| Compound | Symmetry | System | Theory | Result |
|---|---|---|---|---|
| AsTeS₂ | P1, triclinic | - | r2SCAN+rVV10 | cell volume per atom 29.1 A^3/atom |
| Bi₂OS₂ | P4/nmm, tetragonal | - | G0W0@r2SCAN (with r2SCAN's spin-orbit coupling added) | calculated spin-orbit-corrected G0W0 minimum direct gap 0.77 eV; calculated offset of the smallest direct gap above the band gap in G0W0 with SOC 0.00 eV |
| Hf₃Te₂ | I4/mmm, tetragonal | - | Eliashberg theory (on r2SCAN's linear response, with PBEsol's spin-orbit correction) | r2SCAN electronic specific heat coefficient γ, including any spin-orbit correction 5.87 mJ/(mol K²); anisotropic Eliashberg Tc with the r2SCAN functional (incl. SOC correction, if any) 0.4 K; electron-phonon coupling strength 0.38; superconducting Tc within the isotropic approximation to Eliashberg theory 0.0 K; r2SCAN λ⟨ω²⟩ with spin-orbit correction where applied 43 meV²; α²F-weighted log-average phonon energy from r2SCAN, including any correction for SOC 8.6 meV |
| Li₃Nb₃TeO₁₂ | P1, triclinic | - | DFT-r2SCAN | static relative permittivity 33.3 |
| Sc₂InTe | R-3m, rhombohedral | - | DFT-r2SCAN | net spin moment 0.00 Bohr magnetons per atom |
| TlNiAsO₄ | R-3, rhombohedral | - | DFT-HSE06 | calculated minimum direct energy gap 4.49 eV |
| Mg2Ir2Ge | Immm | - | DFT-r2SCAN | volumetric mass density 9.86 g cm⁻³; energy relative to the most stable decomposition products 9 meV atom⁻¹; cohesion energy 4.78 eV per atom; DOS at the Fermi level 0.38 per eV per atom |
| ScTi₂N₃ | I4/mmm, tetragonal | - | DFT-r2SCAN | net spin moment 0.00 Bohr magnetons per atom |
| In₂TeS₄ | I4/m, tetragonal | (100)-oriented surface | DFT-r2SCAN | ionisation energy 6.31 eV |
| Cd₂SiS₄ | I-42m, tetragonal | - | PBEsol, with HSE06's band energies | acoustic-mode share of the resistance to electron transport, to the nearest 5 percent 5 %; electron transport relaxation time τe 24 fs; μn from full matrix elements, maximum over axes 160 cm2/V·s; abs(S) at ne = 10¹⁸ cm⁻³ (same model) 300 uV/K; HSE06 electron DOS effective mass 0.26 m_e; percentage of hole resistivity due to acoustic phonon scattering (rounded to the nearest 5%) 5 % |
| CaCu₂O₄ | I4₁/amd, tetragonal | - | DFT-HSE06 | ω_max(Γ) in HSE06 without LO-TO splitting 711 cm-1 |
| ScNbPd₂Sn₂ | R3m, rhombohedral | - | phonons at Γ and the response to a field (r2SCAN) | zero-frequency dielectric constant ε(0) given to AMSET 25.2; effective polar optical phonon energy ħω_po 28 meV |
| Ca4TeSe3 | R3m | - | DD-r2SCANH with spin-orbit coupling | Eg^dir − Eg (DD-r2SCANH) 0.00 eV |
| BiAl₂S₄ | P4/nnc, tetragonal | - | DD-RSH-CAM with spin-orbit coupling | calculated energy by which the lowest direct gap exceeds the band gap with the DD-RSH-CAM functional 0.09 eV |
| ScTi₂Al₅ | I4/mmm, tetragonal | - | DFT-r2SCAN | λep⟨(ħω)²⟩ 226 meV²; α²F-weighted log-average phonon energy from r2SCAN, including any correction for SOC 25.2 meV |
| Hf₂N₂S | Immm, orthorhombic | - | r2SCAN+rVV10 | aa component of the lattice thermal conductivity tensor at 300 K (BTE with r2SCAN force constants) 19.36 W m⁻¹ K⁻¹; lattice thermal conductivity along the b axis at 300 K (BTE, r2SCAN) 17.91 W m⁻¹ K⁻¹; lattice thermal conductivity κL in the c direction at 300 K from the phonon BTE with the r2SCAN functional 8.11 W m⁻¹ K⁻¹; phonon MFP at 50% of cumulative κL at 300 K from the Boltzmann transport equation with r2SCAN 63.5 nm; average lattice thermal conductivity κL at 300 K without isotope scattering (Boltzmann transport equation, r2SCAN) 15.22 W m⁻¹ K⁻¹; relative weight of four-phonon processes in the scattering of heat-conducting phonons at 300 K (r2SCAN Boltzmann transport) 13.0 % |